First-principles data

compound & symmetry & functional & remark & calculated E_g [eV] & experiment \\
\hline
Ag2PbHgCl6 & R3 & HSE & - & 3.0 & - \\
AuPbSb & P63mc, No. 186 & r2SCAN+rVV10 & - & 0.0 & - \\
Cs2PaMo3O12 & R-3m & r²SCAN & - & 0.0 & - \\
ordered Cs0.5Rb0.5Au & Amm2, No. 38 & HSE & - & 0.3 & - \\
Tl3Tb2HoSe6 & C2/m, No. 12 & r2SCAN+rVV10 & 4f levels left out & 1.4 & - \\
Pb2ZnO2Br2 & C2/m, No. 12 & HSE & - & 3.2 & - \\
NH4SCN & P21/c, No. 14 & r2SCAN+rVV10 & - & 4.6 & - \\
GeO2 & Cc, No. 9 & r²SCAN & - & 4.3 & GeO2 (rutile, P42/mnm): band gap 4.68 eV \\
Rb2KPu3O12 & R-3m, No. 166 & r2SCAN+U & - & 1.4 & - \\
PSF3 & P21/c & HSE & - & 6.2 & - \\
Ba6PdSe5 & C2/m & HSE & - & 2.1 & - \\
AuGeSe3 & C2/m, No. 12 & r2SCAN+rVV10 & - & 0.0 & - \\
CsCaYI6 & P-31c, No. 163 & r2SCAN+rVV10 & - & 4.0 & - \\
ScRhIr6 & Fm-3m, No. 225 & HSE & - & 0.0 & - \\
Rb2CeBr4Cl2 & C2/m & HSE & - & 2.6 & - \\
Fe2RhAu & I4/mmm & HSE & - & 0.0 & - \\
Sr6Se5 & C2/m, No. 12 & r2SCAN+rVV10 & - & 0.4 & - \\
C12H14N8S2 & C2/c, No. 15 & HSE & - & 4.7 & - \\
Ba6Ge2NF & Fm-3m, No. 225 & HSE & - & 0.0 & - \\
LiCe3S4 & Pm-3m & r²SCAN & - & 0.0 & - \\
Na2Mg(SO4)2·16H2O & P-1, No. 2 & HSE & - & 7.2 & - \\
NaAgMgBr4 & Imma, No. 74 & HSE & - & 3.9 & - \\
K4Ta2S11 & P-1, No. 2 & HSE & - & 2.6 & - \\
Sc3Ru3As2P & P-62m, No. 189 & HSE & - & 0.0 & - \\
NaCuMg2F8 & Cmmm, No. 65 & HSE & - & 3.4 & - \\
Sc3AsOS & P21/m, No. 11 & HSE & - & 0.0 & - \\
Tl2NpO2Cl4 & C2/m, No. 12 & HSE & - & 2.8 & - \\
C28H18Cl6 & P-1, No. 2 & HSE & - & 4.5 & - \\
AgMg2GaSe4 & I-42m, No. 121 & HSE & - & 2.5 & - \\
KAlTi2O6 & C2/c, No. 15 & r²SCAN & - & 3.8 & - \\
AuAsO3 & C2/m, No. 12 & HSE & - & 0.3 & - \\
Co2MnSe4 & C2/m, No. 12 & HSE & - & 0.0 & - \\